DFT results

DFT (r2SCAN) predicts that Pa2ZrN3 (Immm) has a crystal density of 11.04 g/cm³, an energy above the lowest-energy combination of other phases of 374 meV per atom, a cohesive energy (E_coh) of 6.93 eV/atom and a Fermi-level density of states of 0.84 per eV per atom.